DFT results

Compound	System	Method	Remark	Energy of the conduction valley at 0.33 of the way from Γ to Z relative to the band edge (undoped host) [eV]	Change on doping in the energy of the conduction valley at 0.33 of the way from Γ to Z relative to the band edge [eV]
Si3Ge (P-4m2) with a substitutional N concentration of 2.5×10²⁰/cm³ (2.08% of Ge lattice sites)	ordered alloy, periodic neutral dopants, undoped r2SCAN lattice, site symmetry m, no SOC	TASK on r²SCAN geometries	not checked against measurements; another form is close in energy, and other methods may prefer it	0.254	0.039